| formula | case | theory | remark | result |
|---|---|---|---|---|
| Si(100)-(2×1), with one F on each dimer atom | one impact of a neutral 35 eV Ar atom, incident along the normal, on a line that passes 1.31 Å from Si 2.5 Å below the top and 0.63 Å from Si 3.9 Å below the top, slab at 0 K, depths below the host's highest atom, negative above it | r2SCAN molecular dynamics | one trajectory, not a mean | depth of the projectile (at 31.4 fs) -0.09 Å; depth of the projectile (at 36.7 fs) 0.55 Å; depth of the projectile (at 59.6 fs) 2.59 Å; depth of the projectile (at 69.5 fs) 2.84 Å; depth of the projectile (at 237.8 fs) 3.89 Å; depth of the projectile (at 360.8 fs) 2.22 Å |
| pristine platinum (111) surface | one impact of a neutral 6.8 eV Xe atom, incident at 45° from the normal, on a line that passes 1.40 Å from Pt at the top and 1.12 Å from Pt at the top, slab at 0 K, depths below the host's highest atom, negative above it | r2SCAN molecular dynamics | one trajectory, not a mean | depth of the projectile (at 128.4 fs) -1.78 Å; depth of the projectile (at 134.2 fs) -1.76 Å; depth of the projectile (at 191.9 fs) -2.19 Å; depth of the projectile (at 246.3 fs) -2.92 Å; depth of the projectile (at 300.4 fs) -3.69 Å; depth of the projectile (at 354.9 fs) -4.45 Å |